Simulation summary

Formula  Symmetry  System  Theory  Remark  Result
CH3NCH2(ad) → CH2NCH2(ad) + H(ad) on β-Mo2N(001) (Mo/N-terminated)  -  -  optB88-vdW//rev-vdW-DF2  the same calculation in rev-vdW-DF2 missed its lab check  forward activation barrier from the adsorbed reactant 0.68 eV; saddle-point energy with respect to the gaseous reactant -1.76 eV
amorphous InGaZnO4 (cooled at 3 K/ps)  -  random atom, defect-free  r2SCAN ΔSCF  not checked against measurements; a learned potential made the glass  Zn 2p ⟨ΔEb⟩ over the 4 sites with bonds to 5 O (zero at the mean Zn binding energy of the film without defects) -0.14 eV
4H-SiC  No. 186  defect pair of interstitial F and N substituting for C, 4H polytype, charge +1, spin 1/2, on the quasi-cubic site of C, about Cs symmetry, nucleus: C with 4 Si at 1.88 to 1.92 Å, 3.12 Å from the atom with the most spin, mean of 2 alike  r2SCAN on HSE06 geometries  this charge is never the stable one; in a test radical the isotropic part was over 25% off the all-electron value  isotropic HFCC for ¹³C 3.90 MHz; anisotropic ¹³C HFC A_aniso (A∥ = A_iso + 2A_aniso) 1.63 MHz
gaseous SnCl4(OH2)⁺  -  doublet, cation of: aquatetrachlorotin  ωB97X-D3(BJ)  -  max. Hirshfeld spin on any one Cl atom 0.60; Hirshfeld spin population on the aqua ligand 0.0
freestanding HfO2 membrane with (011) faces and 8 cation layers, derived from the polar oIII polymorph (Pca2_1)  -  polar axis ∥ c, double-sided H2O adsorption at 1 per 37 Å² per face  one-shot HSE06 on r2SCAN+rVV10 orbitals and geometries  the same calculation in r2SCAN+rVV10 missed its lab check; includes the effect of the field from its faces' net charge; rough, as the bare film leaves this phase  E_ads per H2O on the clean slab (negative if exothermic) -0.925 eV
H-terminated Si(111) with one H per top-layer Si atom  -  etch step (*Si)3SiH + MeOH(g) → (*Si)3Si(OCH3) + H2(g) (MeOH replacing H), in-plane supercell area: 1.15 nm2  transition-state theory on ωB97M-V//r2SCAN+rVV10  r2SCAN+rVV10 missed its lab check on barriers  log10 of the gas-surface reaction rate per open site in s⁻¹ at 1 Torr and 25 °C, gas phase as the initial state -21.4; log10 of the gas-surface reaction rate per open site in s⁻¹ at 1 Torr and 250 °C, gas phase as the initial state -11.6; log10 of the gas-surface reaction rate per open site in s⁻¹ at 1 Torr and 600 °C, gas phase as the initial state -6.2; log10 of the rate constant (s⁻¹) from the adsorbed state at 25 °C -14.1; log10 of the rate constant (s⁻¹) from the adsorbed state at 250 °C -3.2
the reaction Ti(CH3CH(CH3)O)* + H* → Ti* + CH3CH(CH3)OH* on Si-terminated C49-TiSi2(021) (axes a < c < b)  -  -  RPBE//rev-vdW-DF2  only an estimate, as no saddle converged  transition-state energy relative to the separately adsorbed reactants 2.22 eV
gas-phase reaction W(NtBu)2I2 → W(NtBu)2I + I  -  -  a collision-limit estimate on ωB97M-V//PBE0-D3(BJ)  not checked against measurements  log10 of an upper bound on the high-pressure rate constant in s⁻¹ at 200 °C -14.7; log10 of an upper bound on the high-pressure rate constant in s⁻¹ at 300 °C -9.1; log10 of an upper bound on the high-pressure rate constant in s⁻¹ at 400 °C -5.1
reaction of the HF2⁻ anion with SiH(GeH3)F–GeH3 (model compound for SiGe) that cleaves the Si–Ge linkage in water  -  associative pathway, 3 additional explicit waters, etchant concentration 1 mol/L  LC-ωPBE-D3(BJ)/SMD//B3LYP-D4  this method missed its lab check; no saddle was found, so a constrained structure stands in for it  free energy of the Si–F bond-forming transition state TS1 relative to the isolated reactants at 25 °C 35.9 kJ mol⁻¹; ΔG‡(TS2) with respect to the separated reactants for Si–Ge bond scission at 25 °C 77.2 kJ mol⁻¹
low-cristobalite SiO2(101) with 4.9 single silanol groups per square nanometre  -  reaction Ru(chd)(CO)3 → Ru(chd)(CO)2* + CO (neutral ligand's displacement; chd = 1,3-cyclohexadiene), 1.63 nm² simulation cell  rev-vdW-DF2//r2SCAN+rVV10  not checked against measurements  adsorption energy before reaction (negative if bound) -0.55 eV; reaction energy from separated reactants to separated products 1.00 eV; E(separated products, best site found) − E(separated reactants) 0.84 eV; reaction energy from separated reactants to adsorbed products, before desorption 0.84 eV; desorption energy of the gaseous product 0.16 eV
gas-phase ion-pair formation e⁻ + SiH2(PMe3) → SiH(PMe3)⁺ + H⁻ + e⁻  -  -  ωB97M-V//ωB97X-D3(BJ)  not checked against measurements  thermochemical reaction threshold ΔE(0 K) 8.61 eV
ScAl3  No. 221  self-supporting film (orientation (111), thickness 1.18 nm), [1-21] transport, 5 ML slab, 300 K  DFT-r2SCAN  not checked against measurements  ballistic conductance per unit width 5.17 G₀/nm; area-normalized ballistic conductance 0.339 ×10¹⁵ S/m²; ballistic conductance per unit area relative to bulk 0.603; conductivity relative to bulk at the same constant relaxation time 0.329
Ta2C  P-3m1  neutral Ta vacancy  PBEsol on r2SCAN geometries  not checked against measurements  formation energy referenced to bulk Ta 5.68 eV
amorphous Si3N4 surface with 4.3 NH2 nm⁻² and 4.3 NH nm⁻²  -  reaction N-H* + MoCl5 → N-MoCl4* + HCl at a full inhibitor layer of benzenethiol (bound by PhSH + NH2* → C6H5S* + NH3; 3.4 per nm²), 1.16 nm² slab cell, gas phase at 10 Pa  transition-state theory on HSE06-D3(BJ)//r2SCAN+rVV10  not checked against measurements; its edge-sharing tetrahedra may be unusually reactive; one patch of a glass that a learned potential made; the slab has a lower form; with estimated vibrations  log10(net TOF / s⁻¹) at 250 °C, without competing reactions -21.4; log10(net TOF / s⁻¹) at 400 °C, without competing reactions -17.1; log10(net TOF / s⁻¹) at 550 °C, without competing reactions -14.3
polar Pca2₁ Hf0.5Zr0.5O2 with cation-site Y and anion-site H fractions of 3.12% and 1.56% respectively  -  unstressed, one Zr16Hf15YO63H special quasi-random structure, single-domain, long axis labelled 1, positive 3 along the polarization relative to the fluorite parent phase  r2SCAN+rVV10  -  clamped-ion piezoelectric coefficient e33 0.62 C/m²; ionic contribution to the piezoelectric coefficient e33 -2.11 C/m²; clamped-ion component C33 of the elastic tensor 432 GPa
gas-phase dissociative electron attachment e⁻ + Si(O)MeF → SiMeF + O⁻  -  -  CCSD(T)//ωB97X-D3(BJ)  not checked against measurements  thermochemical reaction threshold ΔE(0 K) 4.80 eV